Calculated properties

When Ag4TeSe5 (space group P1) is calculated with r2SCAN+rVV10, the total magnetic moment per atom is 0.00 μB/atom.